First-principles data

clean Al(111) surface after addition of 14.5 Cl/nm², recoil ejection of AlCl from the surface, kick along the outward normal to the group fragment of 1 Al and 1 Cl as a whole with ligands that it shared with its neighbours, which has 8 Al-Al and 1 Cl-Al bonds to the surface and whose Al lies 5.68 Å below the highest atom, 0.83 nm² cell at 0 K
functional: r2SCAN molecular dynamics
remark: not checked against measurements
outward translational energy of desorbed Al4Cl10 (estimated, 11.31 eV recoil): 0.18 eV